DFT results

r²SCAN+rVV10 run on single Cu adatom on the Mg(0001) surface (remark: the adatom is metastable, as it's lower once it enters or rearranges the surface) finished: d(ad–Mg), shortest, most stable site = 2.53 Å, z_ad − z_top(clean) at the lowest-energy site = 1.57 Å, magnitude of the Hirshfeld atomic spin population N↑ − N↓ of the adatom at the minimum-energy site = 0.00 μ_B